At the RPBE//rev-vdW-DF2 level, SiH<sub>2</sub>Cl* dissociation into SiHCl* + H* on ScSi(010) (Sc/Si termination, c < a < b setting) (remark: the barrier may be far too high, as the top wasn't joined to the reactant; no saddle, as the path falls straight to the products) shows a top of the proposed energy profile, referenced to the adsorbed reactant of 0.64 eV. At the r²SCAN+rVV10//rev-vdW-DF2 level, the reaction SiCl3N(CH3)2* → SiCl2N(CH3)2* + Cl* on Mo/Si-terminated tetragonal MoSi2(110) (remark: the same calculation in rev-vdW-DF2 missed its lab check; no saddle was found on the path) shows a top of the proposed energy profile, referenced to the adsorbed reactant of 0.00 eV and an energy of the highest point on the proposed path relative to the gas-phase reactant of -1.53 eV. According to rev-vdW-DF2, the reaction Si2Cl6* → 2 SiCl3* on Ni/Si-terminated NiSi(111) precovered with 1.9 (EtCp) per nm² (cell cross-section 1.54 nm^2) (remark: this method missed its lab check on clean surfaces' barriers; a lower path, on which other bonds change too, may exist; no saddle, and the path may rise further) has a top of the proposed energy profile, referenced to the adsorbed reactant of 1.15 eV and an energy of the highest point on the proposed path relative to the gas-phase reactant of 0.54 eV. At the r²SCAN+rVV10//rev-vdW-DF2 level, SiH<sub>3</sub>N(CH<sub>3</sub>)<sub>2</sub>* → SiH<sub>2</sub>N(CH<sub>3</sub>)<sub>2</sub>* + H* on I-precovered, Si-terminated NbSi<sub>2</sub>(10-12) (5.2 I/nm²) (cell cross-section 1.53 nm^2) (remark: the same calculation in rev-vdW-DF2 missed its lab check on clean surfaces' barriers; an adsorbed state may be short-lived; the surface itself rearranges; the layer rearranges into a higher form than its reference, and a lower one may exist; no saddle, as the path falls straight to the products) shows a top of the proposed energy profile, referenced to the adsorbed reactant of 0.20 eV. According to r²SCAN+rVV10//rev-vdW-DF2, the reaction Al(CH3)* → Al* + CH3* on Al/Co-terminated CoAl(110) precovered with 7.7 Al(CH3) per nm² (cell cross-section 0.91 nm^2) (remark: the same calculation in rev-vdW-DF2 missed its lab check on clean surfaces' barriers; the energy of spin polarization is rev-vdW-DF2's; no saddle, and the path may rise further; the slab's lower magnetic state isn't used) has a top of the proposed energy profile, referenced to the adsorbed reactant of 2.77 eV and a maximum energy along the proposed path relative to the separately adsorbed products of 0.56 eV. According to r²SCAN+rVV10//rev-vdW-DF2, the decomposition of adsorbed MoF<sub>4</sub> to adsorbed MoF<sub>3</sub> and adsorbed F on silicon-terminated Mo<sub>3</sub>Si(110) with 17.7 preadsorbed silicon atoms per square nanometer (cell cross-section 1.35 nm^2) (remark: the same calculation in rev-vdW-DF2 missed its lab check on clean surfaces' barriers; the surface itself rearranges; the search may have missed a lower arrangement of the layer; no saddle, as the path falls straight to the products; the top lies below the separated reactants or products) has a top of the proposed energy profile, referenced to the adsorbed reactant of -0.18 eV. According to RPBE//rev-vdW-DF2, the reaction AlH3(N(CH3)3)* → AlH3* + N(CH3)3* on Al/Ir-terminated IrAl(110) precovered with 15.6 Ir per nm² (1.02 nm² cell) (remark: a bond is so stretched that an adsorbate may be little more than its pieces; an adsorbed state may be short-lived; it may split as it lands; no saddle, and the path may rise further) has a top of the proposed energy profile, referenced to the adsorbed reactant of 1.27 eV.